Calculated properties

LDA gives the (001) surface of Cs2HgF4 (space group I4/mmm) (21.4 Å film) an electron affinity (EA) of 3.17 eV.

PBEsol gives the (11-20) surface of RbHgBiBr6 (space group P312) (11.0 Å film) an electron affinity (EA) of 3.98 eV.

PBEsol predicts that an AgBSe$_{2}$(110) slab (space group #122) (thickness t = 6.0 Å) has an electron affinity (EA) of 4.03 eV.

HSE12s gives the (110) surface of K2LiInAs2 (space group Cmce) (14.8 Å film) an electron affinity (EA) of 2.59 eV.